DFT results

1. amorphous In-Zn oxide (In:Zn = 1:3), In atom (neighbours O at 2.07, 2.16, 2.19, 2.21 and 2.24 Å; nearest metal Zn at 2.93 Å; 2.05 Å from the defect) at an O vacancy (charge +1; the missing O was bonded to 1 In and 3 Zn; nearest metals Zn at 1.6 Å, In at 2.1 Å, Zn at 2.1 Å, Zn at 2.5 Å and Zn at 3.1 Å): DFT (r2SCAN) (remark: not checked against measurements; a learned potential made the glass; it may ionize in a larger cell; this method's Ga and In couplings were 30 to 70% too small in two measured radicals; the isotropic part lacks core polarization; this form is never the stable one in HSE06) Fermi contact term for ¹¹⁵In 271 MHz, ¹¹⁵In HFCC (smallest-magnitude principal component) 263 MHz, principal value of A(¹¹⁵In) with the second-largest magnitude 265 MHz, A_max(¹¹⁵In) (hyperfine principal value of largest magnitude) 284 MHz
2. [ZrF4(H2O)4] in aqueous solution, CN 8 dodecahedron, mult. = 1: B3LYP-D4/C-PCM with 12 explicit outer waters mean bond length ⟨Zr–F⟩ 2.031 Å, d_avg(Zr–OH₂) 2.373 Å, count of donated hydrogen bonds to outer-sphere water 6, total number of HBs accepted from the outer solvating waters 4
3. near-interface oxygen vacancy in the a-Al2O3/ZnO(11-20) stack, 0.5 Å into the amorphous Al2O3 from interface 1, total charge 0, reaction: the O vacancy + H2 → 2 H on its cations: DFT (r2SCAN) (remark: one path at one site in one model; the products have a lower arrangement; only H's modes are counted; not checked against measurements) ZPE(TS) − ZPE(initial state), H isotope -0.125 eV, zero-point energy correction to the forward activation energy, with deuterium -0.088 eV, ZPE(transition state) − ZPE(final state) for hydrogen -0.118 eV, ZPE correction to the reverse activation energy (D) -0.083 eV, ΔZPE of reaction for H -0.007 eV, ZPE correction to ΔE_rxn with D in place of H -0.005 eV
4. hydroxylated alpha-phase Al2O3 (0001) with 15.3 × 10¹⁴ bridging OH groups per cm², intact adsorbed InCl3, at a coverage of 0.73/nm²: r2SCAN on r2SCAN+rVV10 geometries adsorbate-induced vacuum level shift relative to the adsorbate-free surface 1.90 eV
5. the gas-phase dissociative ionization e⁻ + Fe(OH)2 → Fe(OH) + OH⁺ + 2 e⁻: B2GP-PLYP-D3(BJ)//ωB97X-D3(BJ) (remark: not checked against measurements; a ground state's spin is unsure) thermodynamic threshold (T = 0 K) 17.48 eV
6. gas-phase ion-pair formation e⁻ + AsH2(OiPr) → AsH(OiPr)⁺ + H⁻ + e⁻: CCSD(T)//ωB97X-D3(BJ) (remark: not checked against measurements) thermodynamic threshold (T = 0 K) 9.87 eV
7. gas-phase dissociation Zr(MeCp)⁺ → Zr⁺ + MeCp: ωB97M-V//ωB97X-D3(BJ) (remark: not checked against measurements; an atom's spin-orbit lowering may be too small) fragmentation energy at 0 K 5.20 eV
8. amorphous SiO2 surface with an OH density of 4.1 nm⁻², reaction O-SiH2(NHtBu)* + H2O → O-SiH2(OH)* + tBuNH2 (co-reactant's ligand exchange; following O-H* + SiH2(NHtBu)2 → O-SiH2(NHtBu)* + tBuNH2; the grafted Si is bonded to one O of the surface), cell cross-section 1.45 nm² parallel to the surface: RPBE//r2SCAN+rVV10 (remark: not checked against measurements; one patch of a glass that a learned potential made; the by-product is still bonded) ΔE_rxn from the separated reactants to the adsorbed products, prior to desorption 0.32 eV, product desorption energy -0.91 eV
9. bare Pnma-NiSi(010) (shortest cell edge along b), C atom (bonded to H and 2 C, and to Ni of the surface) of intact adsorbed hexafluoroacetylacetone (enol), at a coverage of 0.89/nm²: r2SCAN+rVV10 (remark: the thin slab distorts; the surface is metastable, as it has a lower form) bonded C–H distance 1.09 Å, shortest C-C bond distance 1.41 Å, maximum C–C bond length 1.50 Å, adsorbate–substrate bond distance d(C–Ni) 2.09 Å, vertical offset Δz from the highest non-H atom of the pre-adsorption surface 1.9 Å
10. the reaction N2H4* → NH2NH* + H* on Mo(110) precovered with 3.6 Br per nm², 1.12 nm² cell: RPBE//rev-vdW-DF2 activation energy (Ea) relative to the adsorbed reactant state 0.68 eV, reverse activation energy relative to the separately adsorbed products 1.57 eV, ΔΔE_TS (covered − clean, each vs. gas phase) 0.07 eV
11. wurtzite GaN [P63mc], P on N's site next to a vacancy of N, in the lowest form on its migration path: DD-r2SCAN (remark: a rival form or path lies close; not checked against measurements) relaxation volume for q = +1, EF at the VBM 12.9 Å3, charge-state +1 relaxation volume, Fermi level pinned to the conduction band edge 18.9 Å3
12. anatase TiO2/GeO2 (100) superlattice, 1 and 1 cation planes in turn, stress-free, space group P21/m, the ideal anatase cell's axes, single domain at 0 K and fixed strain: DFT (PBEsol) (remark: the same calculation in r2SCAN+rVV10 missed its lab check) orientationally averaged static dielectric constant 20.7, out-of-plane static dielectric constant 20.7, static dielectric constant along a 20.7, total (electronic + ionic) dielectric constant along b 28.1, static dielectric tensor component εcc 13.2
13. bare C54 TiSi2(001) surface, MoO2Cl2 adsorbed on a full inhibitor layer of trimethoxy(propyl)silane (bound by Si(nPr)(OMe)3 → SiC5H13O2* + CH3O*; 1.3 per nm²), cell footprint 1.57 nm²: transition-state theory on r2SCAN+rVV10 (remark: not checked against measurements; the slab has a lower form; with estimated vibrations) molecular desorption activation energy from the local Arrhenius slope at 400 °C 4.79 eV, base-10 logarithm of the Arrhenius A factor for non-dissociative desorption in s⁻¹ at 400 °C 19.2, log10(k_des/s⁻¹) for molecular desorption at 250 °C -27.0, log10(k_des/s⁻¹) for molecular desorption at 400 °C -16.7, log10(k_des/s⁻¹) for molecular desorption at 550 °C -10.1
14. Zn-substituted wurtzite AlN, 18.8% on cation sites, with 6.25% of N sites vacant to compensate, no applied stress, one quasirandom Al39Zn9N45 supercell, single-domain homogeneous reversal by way of the h-BN-type structure: DFT (r2SCAN) Psp (half the switching charge along c) 116.5 μC/cm²
15. wurtzite AlN alloyed with Zn and Ta at 16.7% and 8.33% of the cation sites, respectively, stress-free, single Al36Zn8Ta4N48 special quasirandom structure, lowest-barrier path found without constraints for polarization reversal in 48 formula units: DFT (r2SCAN) (remark: not checked against measurements) polarization switching barrier 78.7 meV per formula unit
16. Cl on O's site in amorphous In-Ga-Zn oxide (In:Ga:Zn = 1:3:2), at an O site originally bonded to Ga at 1.84 Å, Zn at 1.98 Å, Ga at 2.01 Å, Zn at 2.16 Å, Fermi level at the conduction band minimum, against ½Cl2 and ½O2: HISS (remark: a learned potential made the glass; not checked against measurements; one site in one model; the ion has left its site, so it's more like an interstitial near a neutral vacancy) E_f (q = -1) 3.54 eV
17. TiN [Fm-3m], He migration by the interstitial mechanism: PBEsol on rescaled r2SCAN geometries (remark: not checked against measurements) Em (3D diffusion, without ZPE) 0.82 eV, Em for 3D diffusion (incl. r2SCAN ZPE) 0.79 eV
18. dissociative electron attachment to gas-phase SiCl3(OH) forming OH⁻ and SiCl3: ωB97M-V//ωB97X-D3(BJ) (remark: not checked against measurements) thermodynamic threshold (T = 0 K) 3.85 eV
19. gadolinium-doped wurtzite AlN (33.3% of cation sites), (0001) growth plane, +2% biaxial strain, disorder represented by a single quasi-random Al32Gd16N48 supercell: HSE06 on r2SCAN+rVV10 geometries (remark: this method missed its lab check; 4f levels left out) calculated band gap Eg (counting any defect levels) 3.52 eV
20. polar orthorhombic (space group No. 29) ZrO2 with Sn on 6.25% of cation sites and uncompensated V_O on 3.12% of the O sublattice, zero stress, single Zr30Sn2O62 SQS, homogeneous polarization switching via Pbcm, O ions crossing the cation planes: HSE06 on r2SCAN+rVV10 geometries (remark: not checked against measurements) polarization switching barrier 145.4 meV per formula unit
21. amorphous mixed oxide of indium, gallium and zinc in the atomic proportions 2:1:3, In atom (neighbours O at 2.15, 2.15, 2.21 and 2.28 Å; H at 1.75 Å; nearest metal Zn at 2.87 Å; 1.75 Å from the defect) at interstitial H (charge -1; as H on metal; nearest metals In at 1.8 Å, In at 2.5 Å, In at 2.9 Å, In at 3.2 Å and Zn at 3.3 Å): r2SCAN ΔSCF (remark: not checked against measurements; a learned potential made the glass; usually not the lowest form at this charge; without the cell's charged background, about 0.2 eV higher per unit of positive charge) In 3d chemical shift in binding energy, referenced to the average of all In sites in the defect-free film -0.09 eV
22. beta-Si3N4 [P63/m], point defect Ta_i: DD-RSH-CAM (remark: a lower state may be missing; spin-orbit coupling matters here, and is left out; less sure for a partly filled d or f shell; this method missed its lab check) (2+/3+) level relative to the valence band maximum 1.27 eV, (2+/3+) level's depth below the conduction band minimum 5.61 eV, (+/2+) level relative to the valence band maximum 3.89 eV, (+/2+) level's depth below the conduction band minimum 3.00 eV, (0/+) level relative to the valence band maximum 4.50 eV, donor ionization energy (0/+) 2.39 eV
23. free-standing HfO2 slab (parent phase: tetragonal P42/nmc, orientation: (101), cation layers: 5), NH3 adsorbed on both surfaces at 1 per 45 Å² each, indexed to lattice parameters 3.6, 3.6 and 5.2 Å: one-shot HSE06 on r2SCAN+rVV10 orbitals and geometries (remark: not checked against measurements) parent-crystal ΔE vs. bulk monoclinic (P21/c) 155.5 meV per cation
24. bare GaAs(110), surface Ga atom (bonded to 3 As, and to Cl of the adsorbate; 0.3 Å below the adsorbate-free surface's top heavy atom) beside reacted HCl (split into Cl (on Ga) and H (on As)), coverage 0.74 per nm²: PBEsol ΔSCF on r2SCAN+rVV10 geometries (remark: its lab check passed, but had no case like this; its calibration, in a metal, may not carry over; other products may be lower) Ga 2p3/2 binding energy (referenced to the vacuum level of the adsorbate-free surface, calibrated to one measured line) 1121.42 eV
25. the aqueous cleavage of the Ge-H bond of GeH(GeH3)F-H (a cluster model of germanium) by water, 3 further explicit waters, in pure water, associative path: LC-ωPBE-D3(BJ)/SMD//B3LYP-D4 (remark: this method missed its lab check) ΔG of the reactant complex vs. separated reactants (25 °C) 21.4 kJ mol⁻¹, Gibbs free energy change for forming the intermediate adduct from the separated reactants at 25 °C 16.7 kJ mol⁻¹, relative Gibbs free energy of transition state 2 at 25 °C (Ge–H bond cleavage plus 4 H transfers, separated reactants = 0) 140.1 kJ mol⁻¹, Gibbs free energy of the product complex relative to the separated reactants at 25 °C 1.7 kJ mol⁻¹
26. pair of neutral He and Sn atoms in vacuum, spin-polarized (unrestricted), lowest state found: scalar-relativistic r2SCAN ⟨S²⟩ at 0.8 Å 2.01, ⟨S²⟩ at 0.9 Å 2.01, ⟨S²⟩ at 1 Å 2.01, ⟨S²⟩ at 1.1 Å 2.01, ⟨S²⟩ at 1.2 Å 2.01, ⟨S²⟩ at 1.3 Å 2.01
27. C2H6 on Al/Co-terminated CoAl(110): optB88-vdW//rev-vdW-DF2 (remark: the same calculation in rev-vdW-DF2 missed its lab check) chemisorption or physisorption energy (negative if bound) -0.27 eV, reaction energy of formation from gaseous CH4 and gaseous H2 0.44 eV
28. O interstitial in an amorphous In-Ga mixed oxide (In:Ga = 1:5 by moles of metal), site that forms a peroxide in charge state 0, with one O bonded to Ga at 1.88 Å and In at 2.13 Å and the other to Ga at 1.96 and 1.98 Å: hybrid DFT (HSE06) (remark: a learned potential made the glass; not checked against measurements, and a related check on crystals missed; a single hole may be bound too weakly; one site in one model) effective U parameter (correlation energy) -0.25 eV
29. gaseous Nb(NtBu)(NEt2)3, name: (tert-butylimido)tris(diethylamido)niobium (TBTDEN): ωB97M-V//ωB97X-D3(BJ) proportion of Nb 4d character in the extra electron's orbital in the optimised anion structure 76 %, proportion of N 2p character in the extra electron's orbital in the optimised anion structure 9 %, RMS radius of the excess-electron orbital in the relaxed anion 1.7 Å
30. gas-phase dissociative ionization e⁻ + RuCpEt → RuCp⁺ + C2H5 + 2 e⁻: B2GP-PLYP-D3(BJ)//ωB97X-D3(BJ) (remark: not checked against measurements) thermodynamic threshold (T = 0 K) 8.80 eV
31. ligand redistribution RhCl(PF3)2(g) + SiH2Cl2(g) → RhH(PF3)2(g) + SiHCl3(g): PW6B95-D3(BJ)//ωB97X-D3(BJ) (remark: not checked against measurements) H(TS) − ΣH(isolated starting reactants) at 298 K for step 1 of 2 on the singlet path -61.1 kJ mol⁻¹
32. Al3O3N in non-crystalline form, one H2 molecule, lowest-energy site in one cell, centered 2.21 Å from the nearest atom of the pristine glass, shortest contact H–O 2.04 Å: r2SCAN on r2SCAN+rVV10 geometries (remark: not checked against measurements; a learned potential made the glass; for the intact gas, which may also react with the glass) solution energy (relative to the free gas, negative if bound) 0.71 eV